Computed values

PBEsol+DMFT gives the (1 1 0) surface plane of LaNiAu2 in Cmcm, #63 (11.5 Å film) a maximum long-time d-shell magnetic moment in the paramagnetic phase of 0.238 μB, a max. instantaneous d moment of 0.985 μB and a quasiparticle mass renormalisation of 1.348.